Simulation summary

LuPb3 (Pm-3m), r2SCAN structure; r2SCAN + spin-orbit coupling; ballistic conductance per unit area across the (001) plane 0.535 ×10¹⁵ S/m²; ballistic conductance per unit area across the (110) plane 0.531 ×10¹⁵ S/m²; ballistic conductance per unit area across the (111) plane 0.522 ×10¹⁵ S/m²
a single Cu adatom on Cu(111) with In in a quarter of its top layer; transition-state theory on RPBE with r2SCAN+rVV10's prefactor (remark: not checked against measurements; the added element's arrangement is assumed; the prefactor is assumed, and may be tenfold off); single-path rate of place exchange between adatom and surface atom at 25 °C 4.4 s⁻¹; single-path rate of place exchange between adatom and surface atom at 100 °C 1000 s⁻¹; single-path rate of place exchange between adatom and surface atom at 250 °C 530000 s⁻¹; single-path rate of place exchange between adatom and surface atom at 400 °C 1.7e+07 s⁻¹
Ni$_{2}$Si (dinickel silicide) (Pnma); RPBE (remark: not checked against measurements); λ 0.331; λ$_{tr}$ along the a axis 0.344; λ$_{tr}$ along the b axis 0.341; transport electron-phonon coupling strength λ$_{tr}$ for current along c 0.360; logarithmic average phonon frequency ω$_{log}$ 15.5 meV
(0001)-oriented β-Si$_{3}$N$_{4}$ covered by NH$_{2}$ and NH species at respective areal densities of 6.0 and 6.0 per nm², etch step (*N)2(*NH)Zr(NH2) + HF(g) → (*N)2(*NH)ZrF + NH3(g) (HF replacing NH2; Zr in place of the reacting Si atom; the site also has a dative bond to *NH), 1.50 nm² cell; r2SCAN+rVV10; d(Zr–F) of the new bond in the product 1.98 Å
near-interfacial V_O in an amorphous HfO$_{2}$/InGaZnO$_{4}$ bilayer, both layers amorphous, 5.1 Å into the amorphous InGaZnO4 from interface 1, at a site bonded to 2 Ga + 1 In + 1 Zn; HSE06 (remark: one site in one model; a metastable level; the glass itself may hold the carrier; this method missed its lab check; includes rebonding); vertical CTL (+1 → 0) referenced to the VBM of a-InGaZnO$_{4}$ 3.30 eV; relaxation energy after the vertical transition from charge +1 to 0 1.08 eV; vertical CTL (0 → +1) referenced to the VBM of a-InGaZnO$_{4}$ 1.43 eV; relaxation energy after the vertical transition from charge 0 to +1 0.79 eV; mass-weighted displacement ΔQ between charge states +1 and 0 18.7 amu^½ Å
OH-terminated amorphous SiO$_{2}$ (4.1 OH nm⁻²), reaction O-H* + Ru(EtCp)2 → O-Ru(EtCp)* + EtCpH (Ru(EtCp)2 = bis(ethylcyclopentadienyl)ruthenium) at a full inhibitor layer of methanesulfonic acid (bound by MeSO3H + OH* → CH3SO3* + H2O; 3.4 per nm²), 1.45 nm² cell; optB88-vdW//r2SCAN+rVV10 (remark: not checked against measurements; one patch of a glass that a learned potential made; the slab has a lower form); energy of the separated products relative to the separated reactants 1.41 eV
reaction Al(CH3CH(CH2)CH3)3(g) + Ru(EtCp)2(g) → RuAl(s) + 2 cyclo[C(CHCH3)CHCHCHCH](g) + 3/2 CH3CH(CH3)CH3(g) + 3/2 CH3C(CH2)CH3(g) + H2(g); optB88-vdW//rev-vdW-DF2 (remark: this method missed its lab check, putting depositions too far uphill); reaction energy without zero-point or thermal corrections 1.20 eV; reaction free energy at 200 °C with each gas at 1 bar -2.23 eV; reaction free energy at 300 °C with each gas at 1 bar -2.86 eV; reaction free energy at 400 °C with each gas at 1 bar -3.49 eV
CH$_{3}$N(CH$_{3}$)CH$_{2}$CHN(CH$_{3}$)CH$_{3}$* dissociation to CH$_{3}$N(CH$_{3}$)CH$_{2}$CN(CH$_{3}$)CH$_{3}$* + H* at the (111) surface of nickel; optB88-vdW//rev-vdW-DF2 (remark: the same calculation in rev-vdW-DF2 missed its lab check); E$_{a}$ from the adsorbed reactant 0.59 eV